We ran DFT-HSE06 on Na2MnSnSe4 (I-4) (uniaxially strained by -1.2% along [001]) and found that its maximum site-projected spin moment is 4.412 μ_B.